{"compound": "tetragonal CrO₆Sn₂", "space_group": "P4₂/mnm, tetragonal", "method": "LAK", "strong-absorption onset (α = 10 μm⁻¹) [eV]": 1.418, "589 nm reflectivity [%]": 9.880, "n at 589 nm": 1.850, "k at 589 nm": 0.299, "n at 193 nm": 1.805, "k at 193 nm": 1.086}
{"compound": "rhombohedral S₆SnTaTi", "space_group": "R3, rhombohedral", "system": "+1.6% biaxial strain parallel to (0001)", "method": "r2SCAN+D3(BJ)", "lattice strain Δd/d0 of the (0001) planes [%]": -0.835}
{"compound": "tetragonal Ca₂Nb₂Ni₁₁Pd", "space_group": "I4/mmm, tetragonal", "method": "SevenNet-0 (machine-learned potential)", "enthalpy of formation [eV/atom]": -0.1}
{"compound": "monoclinic S₃SeSn₂Te₂V", "space_group": "Cm, monoclinic", "method": "rev-vdW-DF2", "enthalpy of formation [eV/atom]": -0.4}
{"compound": "S", "space_group": "Pm-3m", "method": "r²SCAN", "electronic DOS in a window of about ±0.2 eV centered on the Fermi energy [states/eV per atom]": 0.436}
{"compound": "tetragonal GeS₂Sr", "space_group": "P4/mmm, tetragonal", "method": "r²SCAN", "c13 [GPa]": 19.37, "c33 [GPa]": 142.6, "c44 [GPa]": 20.62, "Poisson's ratio (Hill)": 0.257, "longitudinal wave velocity of the polycrystalline aggregate [km s⁻¹]": 5.239, "vt (polycrystal) [km s⁻¹]": 2.998}
{"compound": "tetragonal In₃MnNi₂", "space_group": "P4/mmm, tetragonal", "method": "MACE-MPA-0 (machine-learned potential)", "enthalpy of formation [eV/atom]": 0.0}
{"compound": "orthorhombic Ga₂MgN₄Sn", "space_group": "Pmm2, orthorhombic", "method": "TM", "remark": "doubtful: the cell isn't fully relaxed", "directionally averaged hole effective mass (harmonic mean) [m0]": 0.238}
{"compound": "HfGaS2", "space_group": "R-3m", "method": "optB88-vdW", "remark": "without LO-TO splitting", "maximum zone-center phonon frequency (no LO-TO splitting) [1/cm]": 340}
{"compound": "Cs2SrS2O8", "space_group": "R-3m", "method": "LDA", "remark": "without LO-TO splitting", "maximum zone-center phonon frequency (no LO-TO splitting) [1/cm]": 1134}
{"compound": "monoclinic HfS₆Ti₂", "space_group": "C2/m, monoclinic", "method": "mBEEF", "remark": "doubtful: it includes the strain energy of another functional's geometry", "enthalpy of formation [eV/atom]": -1.2}
{"compound": "monoclinic Bi₂O₂Se₃Sr₂", "space_group": "C2/m, monoclinic", "method": "HSE06", "mean first-shell distance at the Bi site [Å]": 2.077}
{"compound": "monoclinic Hf₃O₁₈Si₃Y₄", "space_group": "Cm, monoclinic", "method": "HSE06", "remark": "doubtful", "directionally averaged hole effective mass (harmonic mean) [m0]": 1.590}
{"compound": "cubic F₆NaTa", "space_group": "Fm-3m, cubic", "method": "HSE06", "calculated bandgap energy [eV]": 8.6}
{"compound": "orthorhombic BrCs₂I₅K₄", "space_group": "Amm2, orthorhombic", "system": "+1.8% shear deformation between [001] and [010]", "method": "HISS+SOC", "calculated bandgap energy [eV]": 4.8}
{"compound": "triclinic C₁₁H₈BrN₃O", "space_group": "P-1, triclinic", "system": "at 4 gigapascals", "method": "HSE06+D3", "calculated bandgap energy [eV]": 2.9}